Calculated properties

- gaseous Rh(EtCp)(C2H4)2⁻, doublet, anion of: (ethylcyclopentadienyl)bis(ethylene)rhodium: ωB97X-D3(BJ) (remark: the ion is at best metastable) ZPVE 6.668 eV
- gaseous RuBr, name: ruthenium monobromide: ωB97X-D3(BJ) ZPVE 0.016 eV, harmonic vibrational frequency 264 cm^-1
- gaseous TaF5(OMe2)⁺, doublet, in loosely held pieces, cation of: (dimethyl ether)pentafluorotantalum: ωB97X-D3(BJ) ZPVE 2.420 eV
- gaseous TiClBr3⁺, doublet, cation of: tribromochlorotitanium: ωB97X-D3(BJ) ZPVE 0.125 eV, lowest harmonic vibrational frequency 57 cm^-1, harmonic wavenumber of the highest-frequency mode 564 cm^-1
- gaseous Ni(CO)2(PMe3), name: dicarbonyl(trimethylphosphine)nickel: ωB97X-D3(BJ) ZPVE 3.565 eV
- gaseous F3NO⁻, doublet, anion of: trifluoramine oxide: ωB97X-D3(BJ) ZPVE 0.289 eV, lowest harmonic vibrational frequency 56 cm^-1, harmonic wavenumber of the highest-frequency mode 1930 cm^-1
- gaseous Mo(OH)2, name: dihydroxomolybdenum: ωB97X-D3(BJ) ZPVE 0.700 eV, lowest harmonic vibrational frequency 129 cm^-1, harmonic wavenumber of the highest-frequency mode 3886 cm^-1
- gaseous ZrH2, name: zirconium dihydride: ωB97X-D3(BJ) ZPVE 0.238 eV